## cubic MgYPd2 (Fm-3m, No. 225)
PBEsol results
density of states within about 0.2 eV of the Fermi energy: 0.530 states/eV per atom
average band velocity magnitude at EF: 6.667 10⁵ m/s
modulus of rigidity (Hill average): 25.10 GPa
polycrystalline Young's modulus (Hill): 69.47 GPa
C11: 125.2 GPa
C12: 86.78 GPa